Simulation summary

BaSnF4 in P4/nmm by r2SCAN+rVV10 -> K0 36 GPa
LiNi3O4 in C2/m by r2SCAN+U -> K0 179 GPa
Y2ZrO5 in C2/c by DFT (r2SCAN) -> K0 140 GPa
CuGaGeS4 in I-4 by DFT (r2SCAN) -> K0 52 GPa
Cu2CdSn3S8 in P4332 by r2SCAN+rVV10 -> K0 81 GPa
NiGaSn in F-43m by r2SCAN+rVV10 -> K0 115 GPa
Ni2GaS3 in Pnma by DFT (r2SCAN) -> K0 72 GPa
Y2CuSe in Cmcm by DFT (r2SCAN) -> K0 77 GPa
HfRh3Ge2 in P63/mmc by DFT (r2SCAN) -> K0 208 GPa
Ta5B6 in Cmmm by DFT (PBEsol) -> K0 308 GPa
Ti3Co4Cu in P4/mmm by DFT (r2SCAN) -> K0 164 GPa
CdInAsS in R3m by DFT (r2SCAN) -> K0 58 GPa